First-principles data

baddeleyite-type HfO₂, Nb_Hf-Sc_Hf associate, charge +1, spin 1/2, about C1 symmetry, nucleus: Hf with 7 O at 2.03 to 2.23 Å, 2.15 Å from the atom with the most spin by DFT-HSE06 (remark: the isotropic part lacks core polarization) → A_iso(¹⁷⁷Hf) -18.2 MHz, ¹⁷⁷Hf dipolar HFC A_dip (A∥ = A_iso + 2A_dip) -0.72 MHz